HSE06 hybrid DFT gives substitutional vanadium in cubic diamond (C) (q = +1, V displaced from the lattice site after relaxation) (remark: from a small supercell, whose images affect the defect strongly) a distance r(V–C) to the 3 nearest C atoms adjacent to V or to its site before relaxation of 1.74 angstrom, a V–C stretching force constant for the 3 nearest C atoms among the neighbors of V and of its initial site of 34.0 eV/Å², a V–C distance (4th nearest C among the neighbors of V and of its original site) of 2.06 angstrom and a V–C stretching force constant for the 4th nearest C among the neighbors of V and of its initial site of 9.7 eV/Å².

DFT (PBEsol) gives carbon-site vanadium in 4H-SiC (4H structure, k-site C replaced by V, charge-neutral, spin state 2S = 3, relaxed to an off-site interstitial-plus-vacancy-type configuration) (remark: from a small supercell, whose images affect the defect strongly) a closest V···C contact distance among C atoms adjacent to V or to its site before relaxation of 2.14 angstrom, a stretching constant k(V–C) for the nearest C among atoms neighboring V or its starting site of 7.4 eV/Å², a vanadium–carbon separation (2nd–3rd closest C atoms neighbouring V or its initial position) of 2.17 angstrom, a spring constant for stretching between vanadium and each of the 2nd through 3rd closest carbon atoms adjacent to it or to its initial position of 6.3 eV/Å², a distance r(V–Si) to the 2 nearest Si atoms adjacent to V or to its site before relaxation of 2.20 angstrom and a V–Si stretching force constant for the 2 nearest Si atoms among the neighbors of V and of its initial site of 14.1 eV/Å².